[PET-MAD, harmonic, on a structure that the potential relaxed and DFT didn't] MgInN (P4/nmm): minimum optical mode frequency at Γ from a machine-learning force field (MLFF, imaginary modes negative) = 95 cm-1, MLIP highest zone-center phonon frequency without the non-analytical correction = 635 cm-1, lowest cell-doubling zone-boundary phonon frequency (MLIP, imaginary modes shown as negative) = 30 cm-1, largest imaginary phonon frequency from a machine-learning potential (given as negative, 0 if none) = 0 cm-1, phonon ω_max (MLIP) = 644 cm-1, average phonon frequency from a machine-learning interatomic potential = 303 cm-1
[r²SCAN+rVV10] tetragonal CuMgMnPtSe4 (P4/nmm): theoretical density = 7.29 g cm⁻³, formation energy ΔEcp relative to the most competing phases = 154 meV/atom, cohesive energy (E_coh) = 3.91 eV per atom, density of states at the Fermi level = 0.28 per eV per atom
[r²SCAN] triclinic SrCuS2O6 (P-1): mean atomic volume = 15 Å³/atom
[r²SCAN] Pt3C (P21/m) (remark: the magnetic order is undecided): magnetization M = 0.1 Bohr magnetons per atom